When a surface Si atom (bonded to 3 O, and to C of the adsorbate; 1.4 Å below the adsorbate-free surface's top heavy atom) beside reacted MgCp2 (split into C5H5Mg (on O) and C5H5 (on Si)) on amorphous SiO$_{2}$ after drying, with 1.4 free OH/nm² and exposed, strained Si centers (coverage 0.69 × 10¹⁴ cm⁻²) is calculated with r2SCAN ΔSCF on r2SCAN+rVV10 geometries (remark: its lab check passed, but had no case like this; one small patch, and a learned potential made the glass; the surface is metastable, as it has a lower form; other products may be lower), the silicon 2p3/2 ionisation energy referred to the adsorbate-free surface's vacuum level after calibration against a single measured line is 108.18 eV, the Si 2p3/2 BE shift from the substrate signal is -0.63 eV, the initial-state contribution to the substrate-referenced silicon 2p3/2 binding-energy shift is -0.29 eV and the final-state contribution to the Si 2p3/2 core-level shift relative to the substrate peak is -0.34 eV.
We ran r2SCAN ΔSCF on r2SCAN+rVV10 geometries on a surface Si atom (bonded to 3 Si, and to O of the adsorbate; 1.4 Å below the adsorbate-free surface's top heavy atom) beside reacted N2O (split into N2 (with no bond to the surface) and O (on Si)) on clean Si(100)-p(2×2) surface with asymmetric dimers (coverage 0.85 × 10¹⁴ cm⁻²) (remark: other products may be lower) and found that its silicon 2p3/2 ionisation energy referred to the adsorbate-free surface's vacuum level after calibration against a single measured line is 105.04 eV, its Si 2p3/2 BE shift from the substrate signal is 0.80 eV, its initial-state contribution to the substrate-referenced silicon 2p3/2 binding-energy shift is 0.57 eV and its final-state contribution to the Si 2p3/2 core-level shift relative to the substrate peak is 0.23 eV.
When a Si atom (bonded to 4 Cl) of intact adsorbed SiCl4 on bare Rh(111) (coverage 1.01 per nm²) is calculated with r2SCAN ΔSCF on r2SCAN+rVV10 geometries (remark: its lab check passed, but had no case like this; at best metastable, as a reacted form is lower), the Si 2p3/2 BE (vs. E$_{F}$, one-point calibration to experiment) is 103.49 eV.
We ran r2SCAN ΔSCF on r2SCAN+rVV10 geometries on a Si atom (in SiH2; bonded to 2 H, and to 3 W of the surface) of the adsorbed product of the step SiH4 → SiH3* + H* on clean W(110) (coverage 0.88 × 10¹⁴ cm⁻²) (remark: its lab check passed, but had no case like this; the product may have lower forms) and found that its Si 2p3/2 BE (vs. E$_{F}$, one-point calibration to experiment) is 99.67 eV.
When a surface Si atom (bonded to 3 Co and Si, and to W of the adsorbate; level with the adsorbate-free surface's top heavy atom; one of 2 alike) beside reacted W(CO)6 (split into C5O5W (on Co and Si) and CO (on Co)) on CoSi$_{2}$(111) without adsorbates, its outer trilayer consisting of one Co plane between two Si planes (coverage 0.91 × 10¹⁴ cm⁻²) is calculated with r2SCAN ΔSCF on r2SCAN+rVV10 geometries (remark: its lab check passed, but had no case like this; other products may be lower), the Si 2p3/2 BE (vs. E$_{F}$, one-point calibration to experiment) is 98.87 eV, the Si 2p3/2 BE shift from the substrate signal is -0.51 eV, the initial-state contribution to the substrate-referenced silicon 2p3/2 binding-energy shift is -0.25 eV and the final-state contribution to the Si 2p3/2 core-level shift relative to the substrate peak is -0.26 eV.
We ran PBEsol ΔSCF on r2SCAN+rVV10 geometries on a Si atom (bonded to O and 3 C) of intact adsorbed SiMe3(OMe) on amorphous Al$_{2}$O$_{3}$ surface with OH at an areal density of 7.2 nm⁻² (coverage 0.90 × 10¹⁴ cm⁻²) (remark: its lab check passed, but had no case like this; one small patch, and a learned potential made the glass; the surface is metastable, as it has a lower form) and found that its silicon 2p3/2 ionisation energy referred to the adsorbate-free surface's vacuum level after calibration against a single measured line is 106.71 eV.
When a Si atom (bonded to H and 3 C) of intact adsorbed SiHMe3 on amorphous HfO$_{2}$ surface with OH at an areal density of 6.7 nm⁻² (coverage 0.84 × 10¹⁴ cm⁻²) is calculated with PBEsol ΔSCF on r2SCAN+rVV10 geometries (remark: its lab check passed, but had no case like this; one small patch, and a learned potential made the glass), the silicon 2p3/2 ionisation energy referred to the adsorbate-free surface's vacuum level after calibration against a single measured line is 105.32 eV.
We ran RPBE ΔSCF on r2SCAN+rVV10 geometries on a surface Si atom (bonded to 2 Si and 4 Ti, and to Ru of the adsorbate; 0.1 Å above the adsorbate-free surface's top heavy atom) beside intact adsorbed RuCp2 on bare C54-phase TiSi$_{2}$(001) (coverage 0.64 × 10¹⁴ cm⁻²) (remark: its lab check passed, but had no case like this; the thin slab distorts; the surface is metastable, as it has a lower form; partly dissociated, with a bond stretched by over 18%) and found that its Si 2p3/2 BE (vs. E$_{F}$, one-point calibration to experiment) is 99.34 eV and its Si 2p3/2 BE shift from the substrate signal is 0.26 eV.
We ran HSE06 ΔSCF on r2SCAN+rVV10 geometries on a Si atom (in C4H12NSi; bonded to 2 H and N, and to O of the surface) of the adsorbed product of the step O-H* + SiH2(NEt2)2 → O-SiH2(NEt2)* + HNEt2 on hydroxylated m-ZrO$_{2}$($\bar{1}$11) slab with 4.5 bridge-bonded OH per nm² of surface (coverage 0.75 × 10¹⁴ cm⁻²) (remark: its lab check passed, but had no case like this; the product may have lower forms) and found that its silicon 2p3/2 ionisation energy referred to the adsorbate-free surface's vacuum level after calibration against a single measured line is 106.17 eV.
When a Si atom (in H7NSi3; bonded to 3 H and N) of reacted trisilylamine (split into H7NSi3 (on Ni and Si), H (on Si) and H (on Ni)) on clean NiSi(010) (Pnma setting, b the shortest axis) (coverage 0.89 × 10¹⁴ cm⁻²) is calculated with PBEsol ΔSCF on r2SCAN+rVV10 geometries (remark: its lab check passed, but had no case like this; the thin slab distorts; the surface is metastable, as it has a lower form; other products may be lower), the Si 2p3/2 BE (vs. E$_{F}$, one-point calibration to experiment) is 101.15 eV and the Si 2p3/2 BE shift from the substrate signal is 1.38 eV.
We ran RPBE ΔSCF on r2SCAN+rVV10 geometries on a Si atom (in SiH; bonded to H, and to 3 Ir of the surface) of reacted SiH2 (split into SiH (on Ir) and H (on Ir)) on clean Ir(111) (coverage 0.98 × 10¹⁴ cm⁻²) (remark: its lab check passed, but had no case like this; other products may be lower) and found that its Si 2p3/2 BE (vs. E$_{F}$, one-point calibration to experiment) is 99.52 eV.
When a Si atom (bonded to N and 3 C) of gaseous trimethyl(pyrrolidino)silane (SiMe3(NC4H8)) (isolated-molecule calculation) is calculated with PBEsol ΔSCF on r2SCAN+rVV10 geometries, the Si 2p3/2 binding energy (referenced to the vacuum level, calibrated to one measured line) is 105.70 eV and the Si 2p3/2 core-level shift with respect to Si bound to 4 H atoms in gaseous SiH$_{4}$ is -1.39 eV.
We ran PBEsol ΔSCF on r2SCAN+rVV10 geometries on a Si atom (in SiH2; bonded to 2 H, and to 4 Cu of the surface) of reacted SiH4 (split into SiH2 (on Cu) and 2 × H (on Cu)) on bare Cu(100) (coverage 0.99 per nm²) (remark: its lab check passed, but had no case like this; other products may be lower) and found that its Si 2p3/2 BE (vs. E$_{F}$, one-point calibration to experiment) is 100.11 eV.
When a surface Si atom (bonded to 3 N, and to C of the adsorbate; 0.2 Å below the adsorbate-free surface's top heavy atom; one of 3 alike) beside reacted AlMe3 (split into Al (on N) and 3 × CH3 (on Si)) on clean β-Si$_{3}$N$_{4}$(0001) slab (coverage 0.67 × 10¹⁴ cm⁻²) is calculated with PBEsol ΔSCF on r2SCAN+rVV10 geometries (remark: its lab check passed, but had no case like this; the surface is metastable, as it has a lower form; other products may be lower), the silicon 2p3/2 ionisation energy referred to the adsorbate-free surface's vacuum level after calibration against a single measured line is 106.94 eV and the Si 2p3/2 BE shift from the substrate signal is 0.21 eV.
We ran HSE06 ΔSCF on r2SCAN+rVV10 geometries on a Si atom (in ClH2Si; bonded to 2 H and Cl, and to N of the surface) of reacted SiH2Cl2 (split into ClH2Si (on Al and N) and Cl (on Al)) on clean (10$\bar{1}$0) surface of AlN (coverage 1.08 × 10¹⁴ cm⁻²) (remark: its lab check passed, but had no case like this; other products may be lower) and found that its silicon 2p3/2 ionisation energy referred to the adsorbate-free surface's vacuum level after calibration against a single measured line is 106.85 eV.
When a Si atom (in C2H6Si; bonded to 2 C, and to 3 Ru of the surface) of the adsorbed product of the step SiMe3* → SiMe2* + Me* (earlier: SiMe3(NMe2) dissociates at its bond to NMe2) on clean Ru(0001) (coverage 0.99 × 10¹⁴ cm⁻²) is calculated with RPBE ΔSCF on r2SCAN+rVV10 geometries (remark: its lab check passed, but had no case like this; the product may have lower forms), the Si 2p3/2 BE (vs. E$_{F}$, one-point calibration to experiment) is 99.15 eV.
When a Si atom (in C2H6Si; bonded to 2 C, and to 2 Co of the surface) of the adsorbed product of the step SiMe3* → SiMe2* + Me* (earlier: SiMe3(NMe2) dissociates at its bond to NMe2) on clean Co(0001) (coverage 1.19 × 10¹⁴ cm⁻²) is calculated with PBEsol ΔSCF on r2SCAN+rVV10 geometries (remark: its lab check passed, but had no case like this; the product may have lower forms), the Si 2p3/2 BE (vs. E$_{F}$, one-point calibration to experiment) is 99.30 eV.